HISS gives Sr2Cu in I4/mcm a mean density of states in a window of roughly ±0.2 eV centred on EF of 0.667 states/eV per atom. DFT (PBEsol) predicts that the (100) surface of silver copper antimonide (AgCuSb) in I4/mmm (8.3-Å-thick slab) has a mean density of states in a window of roughly ±0.2 eV centred on EF of 0.392 states/eV per atom.